Formula & Symmetry & Case & Theory & Remark & Result \\
\hline
single Mn adatom at an A step (with a square microfacet) of Ru(0001) & - & - & transition-state theory on r²SCAN+rVV10 with PBEsol's prefactor & this method missed its lab check on barriers; the slab's magnetism may be an artefact & interlayer mass-transport rate per path, hopping mechanism, downward, at 25 °C 220000 s⁻¹; interlayer mass-transport rate per path, hopping mechanism, downward, at 100 °C 5.8e+06 s⁻¹; interlayer mass-transport rate per path, hopping mechanism, downward, at 250 °C 2.4e+08 s⁻¹; interlayer mass-transport rate per path, hopping mechanism, downward, at 400 °C 1.9e+09 s⁻¹ \\
zinc-blende AlAs & F-43m & vanadium (V, which isn't a vacancy) on Al's site, in its lowest form at each charge & hybrid DFT (HSE06) & not checked against measurements & trap level Et − Ev (0/-) 1.65 eV; pressure coefficient of ε(0/-1) − EV 22 meV/GPa; pressure dependence of the (0/-1) level depth below EC, d(EC − ET)/dP -44 meV/GPa \\
perovskite BaZrO3 with 6 Hf for Zr in 8 formula units & - & one quasi-random cell, stress-free, space group Pmma, pseudocubic axes a ≤ b ≤ c & DFT (PBEsol) & not checked against measurements; its symmetry isn't settled & lattice parameter a 4.160 Å; unit cell parameter b 4.160 Å; lattice parameter c 4.169 Å; volume per formula unit 72.15 Å³; average bond angle at anions shared by neighboring octahedra 175.3 degrees \\
β-Si3N4(0001) with 6.0 NH2/nm² and 6.0 NH/nm² & - & band of the twist of NH2 bonded to Hf and Si (mixed with the rock of NH2 bonded to Hf and Si; one mode per cell) at the reacting site before the step N-Hf(NH2)(NEtMe)2* + NH3 → N-Hf(NH2)2(NEtMe)* + HNEtMe (earlier: Hf(NEtMe)4 binds at N-H and loses NEtMe as HNEtMe, then NH3 replaces the grafted group's NEtMe with NH2, releasing HNEtMe), 1.5 nm² per periodic cell & rev-vdW-DF2 & not checked against measurements & infrared intensity per cell for polarization perpendicular to the surface 0.0 km/mol \\
cubic Y2O3 & - & Si dopant on an Y site (Si_Y), charge 0, spin 1/2, on the Y site with 6 O at a mean 2.28 Å, about C1 symmetry, nucleus: O with 1 Si at 1.66 Å and 3 Y at 2.52 to 2.75 Å, 2.65 Å from the atom with the most spin & hybrid DFT (HSE06) & this charge is never the stable one & atomic p spin population ρp (PAW sphere) 0.007 electrons \\
the aqueous cleavage of the Si-N bond of SiF3-N(SiH3)2 (a cluster model of silicon nitride) by OH⁻ & - & 4 further explicit waters, etchant at 1 mol/L, associative path & LC-ωPBE-D3(BJ)/SMD//B3LYP-D4 & this method missed its lab check & ΔG of the reactant complex vs. separated reactants (25 °C) 35.9 kJ mol⁻¹; ΔG‡ of TS2 (2 H transfers) measured from the separated reactants at 25 °C 1.6 kJ mol⁻¹; free energy of intermediate 2 (an adduct) with respect to the isolated reactants at 25 °C -80.9 kJ mol⁻¹; G(TS3) − G(separated reactants) at 25 °C for Si–N bond breaking with 2 H transfers -4.2 kJ mol⁻¹; relative free energy of the product complex (PC) at 25 °C, with the sum of the isolated reactants set to zero -94.5 kJ mol⁻¹ \\
O vacancy with added N near the amorphous HfO2/amorphous In3GaZn2O8 interface & - & distance from interface 1 into the amorphous In3GaZn2O8: 6.4 Å & HISS & one site in one model; the defect moves or rebonds away from this site; includes a wider rearrangement of the stack; its depth differs with its charge; the same calculation in HSE06 missed its lab check & thermodynamic transition level ε(+5/+4) relative to the valence band maximum of amorphous In3GaZn2O8 1.30 eV; thermodynamic transition level ε(+4/+2) relative to the valence band maximum of amorphous In3GaZn2O8 1.74 eV \\
fluorinated m-HfO2(-111) (18.3 F nm⁻²) after 4.6 nm⁻² O → 2 F exchanges & - & one impact of a neutral 25 eV Ar atom, incidence along the surface normal, lateral distance 0.85 Å to the F atom 2.1 Å below the top and 1.61 Å to the Hf atom 2.9 Å below the top, slab temperature 0 K & r²SCAN molecular dynamics & the total energy wasn't well conserved; one trajectory, not a mean & maximum O recoil energy in the slab 1.42 eV; maximum Hf recoil energy in the slab 0.91 eV; maximum F recoil energy in the slab 7.95 eV \\
β-ZrF4(100) carrying one extra ZrF4 formula unit & - & reaction Zr(CF3COO)2* + 2 F* → ZrF2(CF3COO)2(g) at the added Zr atom (originally bonded to 6 F), 1.54 nm² slab cell & ωB97M-V//r²SCAN+rVV10 & not checked against measurements & energy cost of releasing the etch product from the surface into the gas phase 3.55 eV \\
SiC & P6_3mc, No. 186 & interstitial B at the C core of the Frank partial of vacancy type, 4H polytype, b = 1/4[0001], line direction ⟨11-20⟩, fault plane (0001), lowest-energy core found, one defect every 12.3 Å along the line & HSE06 on r²SCAN geometries & the same calculation in r2SCAN missed its lab check in Si; the clean core has a lower form, which was corrected for; the core shifts or is rebuilt, so it depends on the defects' spacing & defect–dislocation binding energy at midgap EF, q = 0 at the core and q = +1 in the bulk, positive for attraction 5.45 eV; segregation energy to the dislocation for charge state +2, sign chosen so that positive means attraction 4.48 eV \\
heavily oxygen-doped germanium (Fd-3m, 3.12% of sites substituted, 1.4×10²¹ cm⁻³) & - & periodic array of neutral dopants, at the undoped r2SCAN lattice, site symmetry mm2, no spin-orbit coupling, conduction band edge taken at L & TASK on r²SCAN geometries & not checked against measurements; the host is distorted throughout the cell; another form is close in energy, and other methods may prefer it; its carriers are neither clearly free nor bound; the valence band edge is ill-defined & calculated average position of the impurity-derived gap band with respect to the valence band top 0.22 eV; calculated lower edge of the impurity band (IB) in the bandgap relative to EV -0.13 eV; calculated upper limit of the impurity-induced band of gap states above the valence band maximum (VBM) 0.75 eV; proportion of in-gap impurity band states occupied by electrons 2 %; O site-projected character of the impurity band (IB) within the bandgap 3 %; in-gap IB weight on the NN atoms of O 40 % \\
gaseous TiH(iPr)3 & - & name: hydridotriisopropyltitanium & B2GP-PLYP-D3(BJ)//ωB97X-D3(BJ) & not checked against measurements & adiabatic ionization potential with rearrangement of the cation 5.75 eV; EA_vert 0.12 eV; adiabatic electron affinity 0.69 eV; VDE (anion) 0.92 eV \\
Si dangling bond (backed by two Si and one O) with added SH near the interface of SiO2 on Si0.75Ge0.25(001) strained to Si & - & 0.8 Å from interface 2 on the Si0.75Ge0.25 side & hybrid DFT (HSE06) & one site in one model; the site was built around H, so may be tight; a lower structure may be missing; not checked against measurements & passivation reaction energy (negative if exothermic) exchanging atoms with orthorhombic S8 and H2 molecules (Fermi level at mid-gap of Si0.75Ge0.25) -0.05 eV; reaction energy of passivation by H2S with 1/2 H2 released (negative if exothermic), EF at mid-gap of Si0.75Ge0.25 0.38 eV \\
the reaction CH3C(O)O* + O* → CH2C(O)O* + OH* on Rh(100) & - & - & harmonic transition-state theory on optB88-vdW//rev-vdW-DF2 & the same calculation in rev-vdW-DF2 missed its lab check on barriers & log10 of the forward rate constant in s⁻¹ at 200 °C, per site at unit coverages 1.4; log10 of the forward rate constant in s⁻¹ at 300 °C, per site at unit coverages 3.0; log10 of the forward rate constant in s⁻¹ at 400 °C, per site at unit coverages 4.2; log₁₀(k_−1/s⁻¹), reverse step, per site with θ = 1 for each reacting adsorbate, T = 300 °C 5.0 \\
aqueous-phase scission of the zirconium–oxygen bond in Zr(OH)2F-OZr(OH)3 (a molecular model for ZrO2) by H2O2 (whose oxygen–oxygen bond stays intact) & - & 3 extra explicit H2O, [etchant] = 1 M, incoming ligand coordinates to the metal first & ωB97M-V/C-PCM//B3LYP-D4 & this method missed its lab check; includes the metal's uptake of water; the metal may hold too few waters; forms with a further bridge, which can be much lower, were left out & ΔG of the reactant complex vs. separated reactants (25 °C) -105.4 kJ mol⁻¹; G_rel of the 1st TS (forming Zr–O bond, 25 °C, zero at separated reactants) -97.2 kJ mol⁻¹; ΔG(INT1) at 25 °C relative to separated reactants (scissile bond intact, incoming non-water ligand coordinated to the metal) -127.2 kJ mol⁻¹; Gibbs free energy change from the isolated reactants to the second transition state (hydrogen transfer) at 25 °C -114.9 kJ mol⁻¹; Gibbs free energy of the third intermediate (bond intact, new non-water ligand on the metal) relative to the separated reactants at 25 °C -139.5 kJ mol⁻¹ \\
TaC & Fm-3m, No. 225 & migration of the I interstitial, I on the C sublattice in equilibrium, displaced C ejected, ambient 1 bar HI plus 1 bar H2, dilute-limit, compound formation neglected & PBEsol + harmonic transition-state theory on rescaled r²SCAN geometries and vibrations & not checked against measurements; the small cell strains the interstitial, raising its energy; the small cell strains the saddle, raising its energy; a lower path may have been missed & log₁₀ of the permeability Φ (atoms m⁻¹ s⁻¹) at 100 °C -242.4; log₁₀ of the permeability Φ (atoms m⁻¹ s⁻¹) at 400 °C -126.9; log₁₀ of the permeability Φ (atoms m⁻¹ s⁻¹) at 800 °C -73.2 \\